Formula	System	Method	Remark	¹⁷O quadrupole coupling C_Q (eQV_zz/h) [MHz]	Asymmetry parameter η of the electric field gradient tensor
low-density amorphous InGaZnO₄ (5.53 g/cm³)	O atom (bonded to 2 In and 2 Zn; 3.39 Å from the defect) at an O vacancy (charge 0; the missing O was bonded to 2 In and 1 Ga; nearest metals In at 1.9 Å, In at 2.0 Å, Ga at 2.9 Å, Zn at 3.9 Å and Zn at 4.0 Å)	r²SCAN	such values missed their lab check; a learned potential made the glass	2.94	0.76